Computed values

[DFT-r2SCAN] amorphous InGaZnO4, O atom (bonded to 1 In, 1 Ga and 2 Zn at 1.98 to 2.28 Å), defect-free, quenched sample 2 (remark: such values missed their lab check; a learned potential made the glass): electric quadrupole coupling constant C_Q of the O-17 nucleus = -2.79 MHz, EFG asymmetry parameter η = 0.32